DFT results

amorphous indium gallium zinc oxide with an atomic ratio of In:Ga:Zn = 2:1:3, O atom (neighbours Zn at 1.88 Å (which has 4 O), Zn at 1.90 Å (4 O), In at 2.15 Å (5 O); 3.49 Å from the defect) at an O vacancy holding one H (charge -1; as H on metal; the missing O was bonded to 3 In and 1 Zn; nearest metals In at 2.0 Å, Zn at 2.4 Å, In at 2.4 Å, In at 2.5 Å and Zn at 2.9 Å) / LAK ΔSCF on r2SCAN geometries (remark: not checked against measurements; a learned potential made the glass; metals trap two of the electrons, and in HSE06 such forms are almost never as stable as charge +1; includes a lasting rearrangement of the glass; without the cell's charged background, about 0.2 eV higher per unit of positive charge) / O 1s binding energy relative to the average for oxygen in the defect-free film: -0.41 eV